{"compound": "bare Ge(100), with buckled dimers (p(2×2))", "system": "surface Ge atom (bonded to 3 Ge, and to Cl of the adsorbate; 0.5 Å below the adsorbate-free surface's top heavy atom) beside reacted ClF3 (split into Cl (on Ge) and 3 × F (on Ge)), coverage 0.78 per nm²", "method": "r2SCAN ΔSCF on r2SCAN+rVV10 geometries", "remark": "a 3p hole stands in for the 3d one; other products may be lower", "germanium 3d5/2 ionisation energy referred to the adsorbate-free surface's vacuum level after calibration against a single measured line [eV]": 34.30, "Ge 3d5/2 binding energy shift relative to the substrate peak [eV]": 0.50, "Ge 3d5/2 initial-state shift vs. the substrate line [eV]": 0.28, "Ge 3d5/2 core-level shift from the substrate line (final-state part only) [eV]": 0.22}
{"compound": "Si0.5Ge0.5(100)-(2×1), with one Cl on each dimer atom", "system": "surface Ge atom (bonded to Cl and 3 Si; 2.1 Å below the surface's top heavy atom)", "method": "PBEsol ΔSCF on r2SCAN+rVV10 geometries", "remark": "one random arrangement of the alloy; a 3p hole stands in for the 3d one", "Ge 3d5/2 binding energy (referenced to the vacuum level, calibrated to one measured line) [eV]": 35.46, "Ge 3d5/2 binding energy shift relative to the substrate peak [eV]": 0.50}